compound & space group & system & functional & remark & result & lab value \\
\hline
Ge2ZrTiO8 & I-4 & - & PBEsol & doubtful & mean electron effective mass 6.39 m_e & - \\
triclinic ordered TaWSe3.5Te0.5 & P1, No. 1 & point defect I(Se) (site 6 of 7), 1 out of 14 & LAK & - & density of states within about 0.4 eV of the Fermi level 0.337 states/eV per atom & - \\
Ta2O5 & Pmmn & (010) surface, 6.5 Å film & HSE06@PBE & - & ionization energy 6.82 eV & - \\
triclinic PtPd5GeSi2 & P1, No. 1 & point defect Vac(Si)^{0} (next to 8 Pd and 1 Pt), 27-atom supercell, referenced to the pure elements & r2SCAN & - & formation energy 2.71 eV & - \\
trigonal Ge2SiC (11-20) & P3m1, No. 156 & thickness t = 3.6 Å & PBE & - & mean distance to the nearest neighbour 1.999 Å; distance between the film's outermost nuclei 2.814 Å; shortest distance between two atoms 1.867 Å & - \\
tetragonal intermetallic Mn2FeNi & P4/mmm, No. 123 & - & PBEsol & - & density of states within about 0.2 eV of the Fermi level 0.985 states/eV per atom; mean Fermi velocity 2.354 10⁵ m/s; spin polarisation near the Fermi level 28.58 %; shear modulus (Hill average) 82.89 GPa; Young's modulus (Hill average) 217.2 GPa; elastic constant C11 251.4 GPa & - \\
Al2InGa3Sb6 & Cm & (010) surface, 6.6 Å film & LAK & - & ionization energy 4.87 eV & - \\
BaLi2GeS4 & I-42m & - & HSE06@PBE & - & calculated smallest direct gap 3.262 eV & band gap 3.66 eV (tetragonal) \\